| compound | space group | system | method | remark | result |
|---|---|---|---|---|---|
| titanium silicide (TiSi2) | Fddd | 0.2 at.% excess Si, with a the shortest axis and c the longest | RPBE + transition-state theory with r2SCAN vibrations | the same calculation in r2SCAN missed its lab check on diffusion in compounds; leaves out a mechanism that could be faster; a lower path may exist | Arrhenius activation energy at 300 °C of the net-transport (not tracer) diffusivity of Si (along a) 1.45 eV; log10 of the net-transport (not tracer) diffusivity of Si in cm²/s at 100 °C (along a) -22.7; log10 of the net-transport (not tracer) diffusivity of Si in cm²/s at 300 °C (along a) -15.9; log10 of the net-transport (not tracer) diffusivity of Si in cm²/s at 400 °C (along a) -14.0 |
| tantalum silicide (Ta2Si) | I4/mcm | 0.2 at.% excess Si | r2SCAN + transition-state theory with r2SCAN vibrations | this method missed its lab check on diffusion in compounds; a lower path may exist | Arrhenius activation energy at 300 °C of the net-transport (not tracer) diffusivity of Si (along c) 4.57 eV; log10 of the net-transport (not tracer) diffusivity of Si in cm²/s at 100 °C (along c) -64.2; log10 of the net-transport (not tracer) diffusivity of Si in cm²/s at 300 °C (along c) -42.7; log10 of the net-transport (not tracer) diffusivity of Si in cm²/s at 400 °C (along c) -36.7; prefactor of the net-transport (not tracer) diffusivity of Si (along c) 0.003 cm²/s; activation volume of the net-transport (not tracer) diffusivity of Si (along c) 0.36 atomic volumes |